First-principles data

| Compound | Case | Functional | Remark | Bader charge of F (ground state) [e] | Bader charge of F (with the core hole, counting its charge) [e] | Adsorbate's gain of Bader electrons with the core hole (which overstates the charge transfer) |
|---|---|---|---|---|---|---|
| pristine tungsten (110) substrate | F atom (in F3Si; bonded to Si) of reacted SiF4 (split into F3Si (on W) and F (on W)), coverage 0.88 per nm² | r²SCAN on r²SCAN+rVV10 geometries | other products may be lower | -0.84 | -0.05 | 0.62 |